Simulation summary

Ni2SrSb2 [I4/mmm, #139], (001) surface, outermost layer half a plane of Sr, subsurface Sb / r2SCAN / WF: 2.36 eV
InCuY [P-62m, #189], (10-10) surface, outermost layer In, subsurface Cu / r2SCAN / WF: 4.35 eV
B2 MoW, (111) surface, outermost layer W, subsurface Mo / r2SCAN / WF: 4.18 eV
SnAgY [P6_3mc, #186], (0001) surface, outermost layer Ag, subsurface Sn / r2SCAN / WF: 4.88 eV
Nb7La8O22 [Ccc2, #37], (110) surface, outermost layer LaNbO2, subsurface LaO / r2SCAN / WF: 2.41 eV
Rh3Ni3Hf2 [Pmmm, #47], (001) surface, outermost layer NiRh, subsurface HfNi / r2SCAN / WF: 4.55 eV
Ir2Ru [P-3m1, #164], (10-10) surface, outermost layer Ru, subsurface Ir / r2SCAN / WF: 4.71 eV
Ca4PtO6 [R-3c], (01-12) surface, ending in half a plane of O over half a plane of PtO and Ca / r2SCAN / WF: 5.15 eV
Zr3Al3C5 [P63/mmc], (0001) surface, ending in AlC over Al / r2SCAN / WF: 4.42 eV
Rh2SmB2C [I4/mmm, #139], (101) surface, outermost layer half a plane of Sm, subsurface Rh / r2SCAN / WF: 3.04 eV
SrPtSi [P213], (111) surface, ending in Pt over 3 Si / r2SCAN / WF: 4.04 eV
Nb2Co7 [Fmmm], (111) surface, ending in 4 Co over Co / r2SCAN / WF: 4.64 eV
AuPt4Ca5 [P4/mmm, #123], (001) surface, outermost layer half a plane of Au, subsurface Ca / r2SCAN / WF: 3.88 eV
Sn2PtRuNb2 [I-42d, #122], (001) surface, outermost layer Nb2Sn2, subsurface RuPt / r2SCAN / WF: 4.19 eV
W7Ti [Im-3m, #229], (211) surface, outermost layer 4 W, subsurface TiW3 / r2SCAN / WF: 4.29 eV
beta-Nb2C [P-31m], (10-10) surface, ending in Nb2C over Nb2C / r2SCAN / WF: 3.27 eV
La6PtSn2 [P-62m], (11-20) surface, ending in La over 2 La / r2SCAN / WF: 2.81 eV
Al9IrBa [P6_3/mmc, #194], (0001) surface, outermost layer 3 Al, subsurface 3 Al / r2SCAN / WF: 4.31 eV
GdFe4Al8 [I4/mmm], (110) surface, ending in 2 Al over 2 Al and 2 Fe / r2SCAN / WF: 4.05 eV
Ir3TmB2 [P6/mmm, #191], (11-21) surface, outermost layer Ir, subsurface TmIr2B2 / r2SCAN / WF: 4.78 eV
IrO2 [Pa-3, #205], (111) surface, outermost layer 3 O, subsurface O / r2SCAN / WF: 5.98 eV
pyrochlore V2Lu2O7, (331) surface, outermost layer O, subsurface O and Lu3VO4 / r2SCAN / WF: 4.47 eV
CuYSb2 [P4/nmm, #129], (001) surface, outermost layer Y, subsurface Sb / r2SCAN / WF: 2.74 eV
Sc3ZnO [Pm-3m], (111) surface, ending in half a plane of O over Sc3Zn / r2SCAN / WF: 4.14 eV